Crystal	Functional	Remark	r(Mo···F) of the scissile bond in the transition structure [angstrom]	TS F···H distance (bond formation) [angstrom]	Magnitude of the TS imaginary frequency with the slab atoms held fixed [1/cm]	net atomic Bader charges summed over the adsorbate in the transition state [e]	ΔZPE‡ (forward) [eV]
*MoF5 + *H → *MoF4 + *HF on MoSi2(10-11) (hexagonal, Si-terminated)	rev-vdW-DF2	the surface itself rearranges	3.39	1.11	641	-1.60	-0.08